Simulation summary

Within r2SCAN meta-GGA, CaLa2SiN (P4/mmm) (remark: without LO-TO splitting) is found to have a highest-frequency Γ mode without LO–TO splitting of 347 cm⁻¹.
Within PBEsol+D3, CuGaSTe (I212121) is found to have a conduction-band effective mass of 0.08 m₀.
tetragonal Ni2RhTa (I4/mmm) was studied in MACE-MPA-0 (machine-learned potential), where its average volume per atom equals 13 A^3/atom.
tetragonal CaFI (P4/nmm) was studied in PET-MAD-S 1.6 (machine-learned potential), where its bulk modulus B equals 21 GPa.
Within LAK, trigonal Ni2ZrLaGe2 (P-3m1) is found to have an E_f of -0.7 eV per atom.
SrCa3Cl4Br4 (Cm) was studied in DFT (PBEsol) (remark: doubtful), where its hole conductivity effective mass (directional harmonic mean) equals 1.558 m₀.
Within DFT (PBEsol), rhombohedral Zn2Cd2S3Te (R3m) (-3% biaxial strain in the (0001) plane) (remark: without LO-TO splitting) is found to have a highest-frequency Γ mode without LO–TO splitting of 335 cm⁻¹.
tetragonal CuPd3Mn4 (P4/mmm) was studied in r2SCAN meta-GGA (remark: not the ground state), where its max. atomic spin moment m_s equals 4.233 μ_B.
Within r2SCAN meta-GGA, monoclinic ZrCaSb2 (Cm) is found to have a mean density of states in a window of roughly ±0.4 eV centred on E_F of 0.288 states/eV per atom.
orthorhombic Ca6SiGeO2 (Imm2) was studied in SCAN (remark: doubtful: it includes the strain energy of another functional's geometry), where its Ca3SiO–Ca3GeO mixing energy (Imma endmembers as reference) equals -0.006 meV atom⁻¹.
tetragonal Ir3CoLa4Ge4 (I-42m) was studied in HSE06 hybrid DFT, where its average volume per atom equals 22 A^3/atom.
cubic Ir3RuSc4 (Im-3m) was studied in DFT (PBEsol), where its average volume per atom equals 16 A^3/atom.
Within CHGNet 0.3.0 (machine-learned potential), monoclinic GaIn6As3Sb4 (Cm) (at 2 GPa) (remark: doubtful: it relaxed to a cell whose proportions differ from the given one's by over 8%) is found to have an average volume per atom of 30 A^3/atom.
Y2B2O4SeS (Cm) was studied in AM05, where its average volume per atom equals 19 A^3/atom.
Within r2SCAN meta-GGA, tetragonal TaKN2 (I-42d) (remark: doubtful) is found to have a conduction-band effective mass of 0.63 m₀.
Within DFT (PBEsol), monoclinic InAsS (P21/m) (+2.4% uniaxial strain along [100]) is found to have an E_strain of 2.208 meV atom⁻¹ and a uniaxial stress σ (positive in tension) of 1.328 GPa.